DFT results

Within revTPSS, neutral S on the Pb site (S_Pb) (site 1 of 2) in Pb3SnS4 [Amm2, #38] (24-atom cell) is found to have a net spin magnetic moment per cell of 1.999 Bohr magnetons and a largest local magnetic moment (spin contribution) of 0.566 Bohr magnetons.
Within DFT (r2SCAN), HgSe [Pmmn, #59] (remark: doubtful: it includes the strain energy of another functional's geometry) is found to have a formation enthalpy of -0.17 eV per atom. When HgSe (cubic, F-43m) is measured, the formation enthalpy is -0.306 eV/atom.
InAl2B2As5 [Cm, #8] was studied in DFT-PBEsol, where its Debye temperature from elastic wave velocities equals 394.9 K.
Mo-site Bi (Bi_Mo) (site 3 of 3) in WMo3S2Te6 [Pm, #6] (1 in 6) was studied in r2SCAN+D3(BJ), where its ΔE_sub equals 2.42 eV.
Within hybrid DFT (HSE06), the (100) face of Fe7Si [I4/mmm, #139] (7.9 Å film) is found to have an electronic density of states near the Fermi level (within about 0.2 eV) of 0.349 states/eV per atom, a spin polarization P close to the Fermi level of -18.20 % and a largest local magnetic moment (spin contribution) of 3.068 Bohr magnetons.
YSc2Al [P4mm, #99] was studied in DFT (r2SCAN), where its electronic density of states near the Fermi level (within about 0.4 eV) equals 1.122 states/eV per atom.
P-site Sn (Sn_P) in In3GaPSb3 [P1, #1] (1 in 4) was studied in hybrid DFT (HSE06), where its theoretical largest gap near EF equals 0.390 eV and its theoretical energy gap between occupied and unoccupied states equals 0.000 eV.
The (11-20) surface of BaSrPt [P3m1] (11.0 Å film) was studied in SevenNet-0 (machine-learned potential), where its surface energy equals 0.34 J m⁻².
Within r2SCAN+rVV10, Nb17FeS18 [R3m, #160] is found to have an electronic density of states near the Fermi level (within about 0.4 eV) of 0.533 states/eV per atom.
Within rVV10, Pt substituting for Hg in HgTe [P3221] (1 in 12) (remark: doubtful: it includes the strain energy of another functional's geometry) is found to have a ΔE_sub of 0.24 eV.
Within TASK, HfTiPd [Pnma, #62] is found to have a theoretical band gap of 0.00 eV.
CsLiHgSe2 [I-4m2] was studied in DFT (r2SCAN), where its unit-cell edge length a equals 4.412 Å and its c-axis lattice parameter equals 14.80 Å.
C14 ZrV2 was studied in DFT-PBEsol, where its electronic density of states near the Fermi level (within about 0.4 eV) equals 1.553 states/eV per atom.
Within DFT-PBEsol, Hg4S3Te [Pmn21, #31] is found to have a volume of 27.6 Å3/atom.
Within DFT (r2SCAN), the (100) face of Ag3CuIn [Pnma, #62] (3.5 Å film) is found to have a surface energy of 1.04 J m⁻².
A neutral Al vacancy (V_Al) in Zr5AlC2 [P-6m2, #187] (32-atom cell, from the pure elements) was studied in DFT-PBEsol, where its formation energy equals 2.60 eV.
Within DFT-PBEsol, Ge-site In (In_Ge) in SnGe4SiN8 [I-4, #82] (1 in 8) is found to have a net spin magnetic moment per cell of 1 Bohr magnetons and a largest local magnetic moment (spin contribution) of 0.237 Bohr magnetons.
A neutral Br vacancy (3-fold site) in Zn3AsBr2I [Pm] (28-atom cell, from the pure elements) was studied in hybrid DFT (HSE06) (remark: doubtful: it includes the strain energy of another functional's geometry), where its formation energy equals 3.89 eV.
Al-site Hg (Hg_Al) in Rh2CuAl [P4/mmm, #123] (1 in 8) was studied in r2SCAN+SOC, where its electronic density of states near the Fermi level (within about 0.4 eV) equals 0.842 states/eV per atom.
Se-site S (S_Se) (site 4 of 4) in PbSnSe2 [P2/m, #10] (1 in 16) was studied in AM05 (remark: doubtful: it includes the strain energy of another functional's geometry), where its ΔE_sub equals 0.12 eV.
EuSeO3Cl [Pnma, #62] was studied in HISS, where its largest local magnetic moment (spin contribution) equals 5.929 Bohr magnetons.
A neutral Ca interstitial in CaCoGa4 [P21/m] (24-atom cell, from the pure elements) was studied in hybrid DFT (HSE06) (remark: doubtful: it includes the strain energy of another functional's geometry), where its formation energy equals 1.82 eV.
The (001) face of Pd5Se2 [C2/c, #15] (13.6 Å film) was studied in r2SCAN+SOC (remark: doubtful: it includes the strain energy of another functional's geometry), where its surface energy equals 0.87 J m⁻².
Rb2Hg4ScAlTe8 [P222, #16] was studied in vdW-DF2, where its conduction-band effective mass equals 0.27 mₑ.